Computed values

Q: What does DFT (r2SCAN) give for tetragonal VMn2CoIr2Ga2 (P-4m2)?
A: The bulk modulus K is 183 GPa.